Calculated properties

* InNi2U2 [P4/mbm, no. 127], (001) plane strained biaxially by +2.4%: TASK density of states within about 0.2 eV of the Fermi level 1.481 states/eV per atom, spin polarisation near the Fermi level 71.24 %, largest spin moment on one atom 2.236 μB
* MoBiN2 [R-3m, no. 166]: DFT-LDA density of states within about 0.2 eV of the Fermi level 0.767 states/eV per atom, mean Fermi velocity 3.735 10⁵ m/s
* Mo6TaNb2 [C2/m, no. 12]: hybrid DFT (HSE06) density of states within about 0.2 eV of the Fermi level 0.375 states/eV per atom
* ordered Sn0.3Ge0.4Si0.3 [Imm2, no. 44], (001) plane strained biaxially by +1.5%: DFT (PBEsol) density of states within about 0.2 eV of the Fermi level 0.036 states/eV per atom, energy relative to the unstrained cell 3.538 meV/atom, mean in-plane stress, positive in tension 1.536 GPa